Simulation summary

Q: What does DFT (PBEsol) give for Lu (space group P63/mmc)?
A: The density of electronic states g(E) within roughly 0.4 eV on either side of the Fermi level is 1.468 states/eV per atom.